Crystal  Space group  Method  Result
tetragonal Ca₂Pd₄Ga₃Si  P4̄m2, No. 115  r2SCAN  optical reflectivity R at 450 nm 59 %; optical reflectivity R at 550 nm 72 %; optical reflectivity R at 633 nm 74 %; optical reflectivity R at 650 nm 73 %
tetragonal Zn₂SnSiN₄  I4̄, No. 82  r2SCAN  number of electrons in occupied 3p states per Si atom 1.1; barycentre of the filled part of the Si 3p band referenced to the valence band edge Ev -4.47 eV; number of electrons in occupied 2p states per N atom 4.6; barycentre of the filled part of the N 2p band referenced to the valence band edge Ev -2.97 eV
monoclinic Cu₂CoBr₅  Cm, No. 8  r²SCAN+U+rVV10  NN Cu–Br separation 2.34 angstrom; NN Co–Br separation 2.38 angstrom
tetragonal SnBi₂As₃  I4/mmm, No. 139  r²SCAN+rVV10  plasma energy ħω_p 5.91 eV; RMS Fermi velocity 9.26 ×10⁵ m/s; figure of merit ρ0λ 14.2 ×10⁻¹⁶ Ω m²; minimum plasma frequency 5.69 eV; Drude plasma energy (maximum over directions) 6.34 eV; ρ0λ along the best axis 12.0 ×10⁻¹⁶ Ω m²
tetragonal NiAu₃  I4/mmm, No. 139  r2SCAN  plasma energy ħω_p 4.82 eV; RMS Fermi velocity 4.90 ×10⁵ m/s; figure of merit ρ0λ 11.3 ×10⁻¹⁶ Ω m²; minimum plasma frequency 4.58 eV; Drude plasma energy (maximum over directions) 4.94 eV; ρ0λ along the best axis 11.1 ×10⁻¹⁶ Ω m²
ZrVCr  Imma  r2SCAN  Bader partial charge averaged over Zr sites 1.09 e; Bader partial charge averaged over V sites -0.24 e; Bader partial charge averaged over Cr sites -0.85 e
Pt4CuZn8  Pmm2  r2SCAN  volume 14.4 Å³ per atom
tetragonal LaAgO  P4/nmm, No. 129  r2SCAN  B/G 2.83; longitudinal sound velocity vL 3.69 km s⁻¹; shear-wave speed cs 1.81 km s⁻¹; average acoustic velocity 2.03 km s⁻¹; θD 218 K; κph,min 0.53 W m⁻¹ K⁻¹
La5Ni  Cm  r2SCAN  magnetic moment 0.02 Bohr magnetons per atom
orthorhombic La₃ZrAs₄  Cmmm, No. 65  r²SCAN+rVV10  number of electrons in occupied 5d states per La atom 2.0; number of electrons in occupied 4f states per La atom 0.2; centre of gravity of the occupied La 4f states with respect to the Fermi energy -1.94 eV; number of electrons in occupied 4d states per Zr atom 2.7; centre of gravity of the occupied Zr 4d states with respect to the Fermi energy -2.71 eV; number of electrons in occupied 4s states per As atom 1.5
monoclinic Sc₄SiPTe₂  P2/m, No. 10  r2SCAN  g(EF) 0.33 per eV per atom
monoclinic K₃Ce₂ScS₆  C2/m, No. 12  r²SCAN+rVV10 shifted to the HSE06 gap  lowest photon energy with direct absorption coefficient α_dir ≥ 1 μm⁻¹ 2.87 eV; calculated onset–gap separation (E_onset − E_gap) 0.07 eV; lowest photon energy with direct absorption coefficient α_dir ≥ 10 μm⁻¹ 5.33 eV; α at 589 nm (direct transitions only) 0.00 per μm; η_max of an ideal 0.5 μm thick solar cell (direct transitions only) 5.3 %
Ta2RhAu  Pmmm  r2SCAN  unscreened intraband plasma energy 6.18 eV; smallest eigenvalue of the unscreened plasma frequency tensor 5.91 eV; lowest bulk plasmon energy 14.19 eV; localized surface plasmon resonance quality factor −ε1/ε2 at 633 nm 0.24; opaque-surface solar absorptance α_sol 37 %; visible light transmission (VLT) through a 10 nm film 20 %
orthorhombic Ca₂IrCu  Amm2, No. 38  r2SCAN  spectral width of the hyperbolic regime 0.00 eV; mean imaginary dielectric constant ε₂ due to interband transitions at wavelengths of 800 to 2500 nm 30
tetragonal ScTi₂TaC₄  I4/mmm, No. 139  r2SCAN  optical reflectivity R at 450 nm 43 %; optical reflectivity R at 550 nm 46 %; optical reflectivity R at 633 nm 45 %; optical reflectivity R at 650 nm 46 %
MgIn12Bi6  R-3m  r²SCAN+rVV10  absolute value of the nuclear quadrupole coupling constant of bismuth 378 MHz; highest zero-field quadrupole resonance frequency of the Bi nuclei 62.4 MHz
tetragonal AgAu₁₄Bi  P4/mmm, No. 123  r2SCAN  NN Au–Au separation 2.87 angstrom; NN Ag–Au separation 2.95 angstrom; NN Au–Bi separation 2.98 angstrom
ZrRh2Zn  P4/mmm  r2SCAN  unscreened intraband plasma energy 3.20 eV; smallest eigenvalue of the unscreened plasma frequency tensor 3.11 eV; lowest bulk plasmon energy 13.74 eV; opaque-surface solar absorptance α_sol 45 %; visible light transmission (VLT) through a 10 nm film 15 %; spectral width of the hyperbolic regime 0.00 eV
rhombohedral Y₃In₄  R3̄, No. 148  r2SCAN  colour parameter L* 80; CIELAB a* 0.00; color parameter b* 2; C*ab 2
orthorhombic CH₅FO₄PSc  P2₁2₁2₁, No. 19  r²SCAN+rVV10  elastic constant C44 43.8 GPa; elastic constant C55 23.7 GPa; elastic constant C66 26.6 GPa
Pd2CuAl  P4/mmm  r2SCAN  maximum ρλ over the transport axes 22.1 ×10⁻¹⁶ Ω m²
trigonal Ag₃Zn₂Ga₄  P3m1, No. 156  r2SCAN  formation enthalpy 0.08 eV atom⁻¹
Ra2NiN2  I4/mmm  r²SCAN shifted to the HSE06 gap  long-wavelength refractive index 2.60; electronic part of the relative permittivity (εel) 6.76; index of refraction at 589 nm 3.33; optical anisotropy Δn in the long-wavelength limit 0.317; optical anisotropy Δn (589 nm) 0.079; lowest photon energy with direct absorption coefficient α_dir ≥ 1 μm⁻¹ 2.12 eV
rhombohedral Sc₆SeO₁₂  R3̄, No. 148  r2SCAN  principal component of the electric field gradient at the scandium site -6.51 ×10²¹ V/m²; EFG asymmetry parameter η at the Sc site 0.16; absolute value of the nuclear quadrupole coupling constant of scandium 34.6 MHz; highest zero-field quadrupole resonance frequency of the Sc nuclei 7.40 MHz; principal component of the electric field gradient at the selenium site -0.182 ×10²¹ V/m²; EFG asymmetry parameter η at the Se site 0.00
tetragonal Hf₃FePd₁₂  P4/mmm, No. 123  r2SCAN  N(EF) with SOC 0.10 per eV per atom
C12H19NO6  P21  r²SCAN+rVV10  electron effective mass along the b axis 2.1 mₑ; electron effective mass at 11° from the a axis 30 mₑ; electron effective mass along a direction 11° from the reciprocal axis c* 43 mₑ
trigonal SrMnIrO₆  P312, No. 149  r2SCAN  site-averaged Mn spin moment (incl. induced contributions) 2.74 μ_B; site-averaged Ir spin moment (incl. induced contributions) 2.7 μ_B
tetragonal CaAu₃Si  P4/nmm, No. 129  r2SCAN  bulk modulus 94 GPa
rhombohedral LiPb₂GaBr₆  R3, No. 146  r²SCAN+rVV10 shifted to the HSE06 gap  long-wavelength refractive index 2.17; electronic part of the relative permittivity (εel) 4.72; index of refraction at 589 nm 2.29; optical anisotropy Δn in the long-wavelength limit 0.014; optical anisotropy Δn (589 nm) 0.013; constringence 13
BaMnSi3O9  P-6c2  r²SCAN+U  formation enthalpy -2.93 eV atom⁻¹
ThCo2GeC  Cmcm  r2SCAN  average Bader volume of Th 19.5 Å3; average Bader volume of Co 12.5 Å3; average Bader volume of Ge 16.8 Å3; average Bader volume of C 11.9 Å3
orthorhombic CuScSb₂S₅  Cmc2₁, No. 36  r²SCAN+rVV10  m*_DOS,h 1.6 mₑ; Nv at 300 K 5e+19 cm⁻³; energy separation between the two highest valence bands 0.05 eV